First-principles data

r2SCAN run on La2RuPd3Ge4 [P-4m2], (001) surface, ending in half a plane of La over Ge finished: E_vac − EF = 2.22 eV
r2SCAN run on Ti4NiPd [P4/mmm], (100) surface, ending in Ti2Pd over Ti2Ni finished: E_vac − EF = 3.76 eV